Simulation summary

Q: What does DD-PBE0 on HSE06 geometries give for the (N<sub>O</sub>–Zn<sub>In</sub>) defect complex in bixbyite In<sub>2</sub>O<sub>3</sub> (charge -1, spin 1/2, on the In site with 6 O at a mean 2.19 Å, about C1 symmetry, nucleus: In with 1 N at 2.16 Å and 5 O at 2.18 to 2.24 Å, 2.16 Å from the atom with the most spin) (remark: the isotropic part lacks core polarization)?
A: The indium-115 isotropic HFC constant is -194 MHz and the axial hyperfine parameter b for indium-115 (with A∥ = a + 2b) is -3.18 MHz.